We ran PBEsol on the (001) Ni4LuAs2 surface in P4_2/mnm (3.7 Å thick) and found that its average distance from each atom to its closest neighbor is 2.342 Å, its film thickness (nucleus to nucleus) is 2.544 Å and its shortest interatomic distance is 2.286 Å.
We ran PBE on the (0001) C40 TaSi2 surface (6.6 Å thick) and found that its average distance from each atom to its closest neighbor is 2.609 Å, its film thickness (nucleus to nucleus) is 4.555 Å and its shortest interatomic distance is 2.556 Å.
When the (10-10) SiAl2 surface in P-3m1 (12.3 Å thick) is calculated with PBE, the average distance from each atom to its closest neighbor is 2.688 Å, the film thickness (nucleus to nucleus) is 11.40 Å and the shortest interatomic distance is 2.631 Å.
When the (100) surface of LiNiP in P4/nmm (7.5 Å film) is calculated with PBE, the average distance from each atom to its closest neighbor is 2.317 Å, the film thickness (nucleus to nucleus) is 5.867 Å and the shortest interatomic distance is 2.133 Å.